{"compound": "MgZnV2F10", "space_group": "C2", "method": "DFT (LDA)", "maximum atom-resolved spin moment [μB]": 1.712}
{"compound": "cubic Pt3Au", "space_group": "Pm-3m", "method": "DFT (r2SCAN)", "electronic DOS in a window of about ±0.4 eV centered on the Fermi energy [states/eV per atom]": 0.970}
{"compound": "Mg6TeSe5", "space_group": "P31m", "method": "DFT (PBEsol)", "average ε_∞": 4.920, "n_avg (long-wavelength limit, mean over directions)": 2.218, "birefringence n_∥ − n_⊥ relative to the optic axis": 0.035}
{"compound": "tetragonal PtNiSi2", "space_group": "P4mm", "system": "lead incorporated on the platinum sublattice, 12.5% Pb", "method": "DFT (PBEsol)", "electronic DOS in a window of about ±0.4 eV centered on the Fermi energy [states/eV per atom]": 0.403}
{"compound": "Bi2InSbS2Te4", "system": "neutral bismuth on the sulfur site (next to 3 Bi, 2 In and 1 Sb) in a sheet, 20-atom cell", "method": "DFT (LDA)", "remark": "doubtful", "WF [eV]": 5.03}
{"compound": "In2Ga2SSe3", "space_group": "Cm", "system": "sheet, 1 layer", "method": "PBE+D3(BJ)", "formation energy from the elements [eV per atom]": -0.49}
{"compound": "monoclinic ordered SbAsSe1.5Te1.5", "space_group": "Cm", "system": "neutral tellurium vacancy (site 1 of 3), 30-atom cell, from the pure elements", "method": "PET-OMAD-S+D3(BJ) (machine-learned potential)", "formation energy E_f [eV]": 1.82}
{"compound": "monoclinic MoSi3C4", "space_group": "Cm", "system": "gallium incorporated on the silicon sublattice (site 5 of 6), 1 in 12", "method": "DFT (r2SCAN)", "remark": "doubtful: the cell isn't fully relaxed", "substitution energy [eV]": 1.27}
{"compound": "HfRh3", "space_group": "Pm-3m", "system": "Ti substituting for Hf, 1 in 8", "method": "DFT (PBEsol)", "electronic DOS in a window of about ±0.4 eV centered on the Fermi energy [states/eV per atom]": 0.883}
{"compound": "monoclinic Y2Sc3N5(100)", "space_group": "C2/m", "system": "14.3 Å film", "method": "DFT (PBE)", "electron affinity (EA) [eV]": 3.02}
{"compound": "monoclinic In5GaAs3Sb3", "space_group": "Pm", "method": "DFT (PBEsol)", "mean bond length at the As site for 4-fold coordination [Å]": 2.645}
{"compound": "double perovskite Ba2YNbO6(110)", "system": "6.0 Å film", "method": "SevenNet-0 (machine-learned potential)", "surface energy σ [J/m²]": 1.07}